Computed values

Within BEEF-vdW on rev-vdW-DF2 geometries, an ordered monolayer of the thiol C10H5F17S (R-SH → RS* + H*, R = 1H,1H,2H,2H-perfluorodecyl, H* on a surface anion) on bare (10-10)-oriented GaN surface (3.04 molecules per nm², 1 per cell) (remark: this kind of calculation missed its lab check; such changes were mostly too negative) is found to have a change in work function on coating (the step in the vacuum level, with no band bending) of 0.27 eV.
Within optB88-vdW on rev-vdW-DF2 geometries, an ordered monolayer of the amine C4H11N (R-NH2 → RNH2*, R = butyl) on uncoated beta-Ga<sub>2</sub>O<sub>3</sub>(010) (1.46 molecules per nm², 1 per cell) (remark: this kind of calculation missed its lab check; such changes were mostly too negative) is found to have a change in work function on coating (the step in the vacuum level, with no band bending) of -1.18 eV.
Within BEEF-vdW on rev-vdW-DF2 geometries, an ordered monolayer of the thiol C12H26S (R-SH → RS* + ½ H2, R = dodecyl) on (111) face of bare nickel (4.81 molecules per nm², 1 per cell) (remark: this kind of calculation missed its lab check; such changes were mostly too negative) is found to have a change in work function on coating of -1.39 eV.
Within r²SCAN+rVV10 on rev-vdW-DF2 geometries, an ordered monolayer of the amine C12H27N (R-NH2 → RNH2*, R = dodecyl) on bare Ti(0001) (3.85 molecules per nm², 2 per cell) (remark: this kind of calculation missed its lab check; r2SCAN+rVV10's magnetism here may be an artefact; such changes were mostly too negative; without spin, though the layer may be magnetic) is found to have a change in work function on coating of -2.62 eV.